amorphous SiO₂ with 4.1 OH groups/nm², Al atom (in C4H10AlO; bonded to O and C, and to 2 O of the surface) of the adsorbed product of the step O-H* + AlMe2(OiPr) → O-AlMe(OiPr)* + CH4, coverage 0.69 per nm² by r2SCAN+rVV10 (remark: one small patch, and a learned potential made the glass; the surface is metastable, as it has a lower form; the product may have lower forms) -> length of the Al–O bond 1.78 Å, length of the Al–C bond 1.93 Å, closest Al–O contact distance to the surface 1.73 Å, distance from Al to the farthest surface O atom bonded to it 1.90 Å, vertical position with respect to the top non-H surface atom prior to adsorption 0.7 Å